First-principles data

compound & case & theory & shortest H-bond distance r(H···N), surface O-H donor [angstrom] & largest-magnitude change in C-O bond length on adsorption (signed) [angstrom] & largest-magnitude change in C-N bond length on adsorption (signed) [angstrom] \\
\hline
1-dimethylamino-2-propanol adsorbed on α-cristobalite SiO2(101) with 4.9 single silanols per nm² & adsorbed as the whole molecule, 0.61 per square nanometre & r2SCAN+rVV10 & 1.56 & 0.018 & 0.014 \\